With PBEsol, we obtain for Cr$_{2}$SbTe (11$\bar{2}$0) (space group P$\bar{6}$m2, no. 187) (film thickness 4.0 Å) a vacuum work function of 4.56 eV.